DFT results

- a-InGaZnO4 at a low density of 5.24 g/cm³, O atom (neighbours Zn at 2.04 Å (which has 4 O), Zn at 2.05 Å (4 O), Zn at 2.13 Å (4 O), In at 2.16 Å (5 O); 3.33 Å from the defect) at an O vacancy holding one H (charge +1; as H on metal; the missing O was bonded to 2 Ga and 1 Zn; nearest metals Ga at 1.9 Å, Zn at 2.7 Å, Ga at 3.1 Å, Zn at 3.2 Å and Ga at 3.3 Å): HSE06 on r²SCAN geometries (remark: such values missed their lab check; a learned potential made the glass; the sign means little, as η is near 1) NQCC C_Q for ¹⁷O -2.23 MHz, EFG tensor asymmetry 0.89